Simulation summary

compound	system	functional	maximum C–Cr–S valence angle [deg]
gaseous Cr(CO)5(SMe2)⁺	doublet, cation of: pentacarbonyl(dimethyl sulfide)chromium	ωB97X-D3(BJ)	180